Y2AgAl7 in P-4m2 was studied in DFT (PBEsol), where its E_f equals -0.30 eV/atom.
Within r2SCAN meta-GGA, the rubidium silver iridium chloride Rb₂AgIrCl₆ in I4/m is found to have an E_f of -1.35 eV/atom.
Within DFT-LDA, Si4GeSn3 in Cmm2 is found to have an E_f of 0.12 eV/atom.
Within r2SCAN meta-GGA, the cesium tantalum bismuth oxide Cs₂TaBiO₆ in Fm3̄m is found to have an E_f of -1.88 eV/atom.